DFT results

When the (11-20) trigonal Li2ZnSi3 surface (No. 156) (4.1 Å thick) is calculated with optB86b-vdW, the conduction band minimum below the vacuum level is 3.80 eV.

We ran SevenNet-0 (machine-learned potential) on the (110) surface of MgZnO2 (P4/mmm) (12.6 Å film) and found that its surface energy per unit area is 0.71 J m-2.

When a sheet of ScBiSSeTe is calculated with r²SCAN (remark: doubtful), the conduction band minimum below the vacuum level is 4.94 eV.

We ran GGA-PBE on cubic inverse perovskite Ca3SiO (remark: doubtful) and found that its G_VRH is 49.17 GPa, its Hill Young's modulus EH is 115.9 GPa, its elastic modulus C11 is 122.3 GPa, its elastic modulus C12 is 28.82 GPa, its elastic modulus C44 is 50.85 GPa and its Poisson's ratio (Hill) is 0.178.

When Sn replacing In in tetragonal ordered InP0.5Sb0.5 (No. 115) (6.25% Sn substitution) is calculated with GGA-PBE, the a-axis length is 4.465 Å, the lattice constant c is 6.311 Å, the average of the 4 shortest interatomic distances from the doping site is 2.749 Å and the ΔV_atom/V_atom is 0.691 %.

When the (0001) rhombohedral HfNi3 surface (No. 166) (19.0 Å thick) is calculated with r²SCAN+rVV10, the N(E) within ~0.2 eV of EF is 0.259 states/eV per atom.

We ran GGA-PBE on the (111) diamond cubic Si surface (H-capped slab of thickness 6.3 Å) and found that its conduction band minimum below the vacuum level is 3.51 eV.

We ran GGA-PBE on the neutral Al vacancy (next to 3 As and 1 P) in trigonal ordered AlP0.5As0.5 (No. 156) (36-atom simulation cell) and found that its average outward displacement of the defect's nearest neighbors is -0.135 Å and its largest displacement of a host atom is 0.173 Å.

We ran r²SCAN+D3(BJ) on a sheet of Ga2SeS (P63mc) (3 layers) (remark: doubtful) and found that its ionization potential is 5.45 eV.

We ran SevenNet-l3i5 (machine-learned potential) on AuInSn (R-3m) and found that its elastic modulus C44 is 7.58 GPa.

When a neutral Zr-on-Si antisite (site 1 of 2) in tetragonal ordered Hf0.5Zr0.5SiO4 (No. 119) (36-atom simulation cell) is calculated with GGA-PBE, the average outward displacement of the defect's nearest neighbors is 0.243 Å and the largest displacement of a host atom is 0.267 Å.

We ran GGA-PBE on orthorhombic CdZn2O3 (No. 44) and found that its ΔHf is -1.26 eV/atom.